Simulation summary

c-silicon, manganese in an interstitial position, defect charge +2, electron spin 5/2, local symmetry close to T_d; DD-PBE0 on HSE06 geometries; total manganese spin population: 3.81 electrons; total silicon spin population: 1.19 electrons